{"formula": "NbAlRu", "sg": "No. 51", "xc": "PET-OMAD-S (machine-learned potential)", "atomic volume [Å3/atom]": 15.3}
{"formula": "Fe3Ir", "sg": "No. 194", "xc": "r2SCAN", "density of states within about 0.2 eV of the Fermi energy [states/eV per atom]": 1.191}